DFT results

[r2SCAN molecular dynamics] AlSb [F4̄3m], Al primary knock-on atom (PKA), 9.95 eV PKA bonded to 4 Sb, 144-atom supercell, 0 K, recoil along [0.27 -0.77 1], 48° from the direction to a bonded neighbor, impact parameter 1.1 Å relative to the Al atom 4.2 Å ahead, single trajectory: final N_vac(Al) = 1, final N_vac(Sb) = 0.00, total number of atoms left in interstitial, off-lattice or antisite positions = 1, number of replacement atoms (excluding antisites) = 0.00, final distance of the primary recoil atom from its original lattice site = 5.2 Å
[r2SCAN molecular dynamics] AlAs [F4̄3m], Al primary knock-on atom (PKA), primary knock-on atom with 4 bonds to As, given 11.9 eV of kinetic energy roughly 3° from [110], 38° from head-on with a bonded neighbor, aimed 0.2 Å wide of the Al atom 4.0 Å ahead, one 144-atom simulation at 0 K: final N_vac(Al) = 1, final N_vac(As) = 0.00, total number of atoms left in interstitial, off-lattice or antisite positions = 1, number of replacement atoms (excluding antisites) = 0.00, final distance of the primary recoil atom from its original lattice site = 4.8 Å